DFT results

rubidium superoxide(010) slab [C2/c], 4.5 Å thin film by PBEsol → D(E) averaged from about 0.2 eV below to about 0.2 eV above E$_F$ 1.682 states/eV per atom
NbW$_2$TiO$_8$(010) slab [Cmm2], 6.9 Å thin film by PBEsol → surface energy 1.15 J/m^2
PdIr$_4$Nb$_5$(101) slab [P4/mmm], 8.4 Å thin film by HSE06 → D(E) averaged from about 0.2 eV below to about 0.2 eV above E$_F$ 0.572 states/eV per atom
ordered MnP$_{0.25}$Sb$_{0.75}$ [Pm] by r²SCAN (remark: doubtful: it relaxed to a cell whose proportions differ from the given one's by over 8%) → cell volume per atom 20.1 A^3/atom